| compound | symmetry | system | method | result |
|---|---|---|---|---|
| vacancy-ordered double perovskite rubidium hexachloroplatinate | - | - | DD-RSH-CAM | calculated direct band gap 4.959 eV |
| C10H6O6 | C2/c | P = 0.5 GPa | optB88-vdW | calculated direct band gap 2.308 eV |
| LaAu2InO4 | C2/m | - | r2SCAN meta-GGA | calculated direct band gap 1.827 eV |
| IrBiSe | P213 | under uniaxial strain of +0.8% in the [111] direction | HSE06 hybrid DFT | calculated direct band gap 1.628 eV; E_strained − E_unstrained 0.715 meV/atom; applied uniaxial stress (σ > 0 for tension) 1.452 GPa |